crystal & space group & case & functional & result \\
\hline
YAuIn2 & I4/mmm & - & Ziman's formula (on r²SCAN's electron-phonon coupling, with PBEsol's spin-orbit correction) & r2SCAN phonon-limited temperature coefficient of resistivity α at 300 K with any correction for spin-orbit coupling 0.343 % per K \\
HfNb2Mo & Fm-3m & (3 3 1)-oriented surface & r²SCAN & E_surf 2.33 J/m2 \\
Sr2PtGa & R3m & - & rev-vdW-DF2 & computed band gap 0.00 eV \\
Ag4Zn3 & I4/mmm & - & r²SCAN, harmonic & frequency of the lowest-lying optic mode at the Brillouin-zone centre (r²SCAN, imaginary taken as negative) 52 cm⁻¹; r2SCAN frequency of the highest-lying Γ phonon before the LO-TO correction 174 cm⁻¹; lowest r2SCAN phonon frequency at zone-boundary points q = G/2 (negative if imaginary) 28 cm⁻¹; largest imaginary phonon frequency (r2SCAN, given as negative, 0 if none) 0 cm⁻¹; maximum phonon frequency (r2SCAN) 185 cm⁻¹; r2SCAN phonon frequency averaged over all modes 112 cm⁻¹ \\